First-principles data

Within r²SCAN+D3(BJ), ordered PtS₀.₆Se₁.₂Te₀.₂ [No. 156] is found to have an E_f of -0.44 eV atom⁻¹.
Within r2SCAN, LuVN₂ [No. 194] is found to have a G_Hill of 169.6 GPa, a Young's modulus (Voigt–Reuss–Hill average) of 414.3 GPa, an elastic modulus C11 of 455.7 GPa, an elastic modulus C12 of 140.3 GPa, an elastic modulus C13 of 113.8 GPa and an elastic modulus C33 of 591.6 GPa.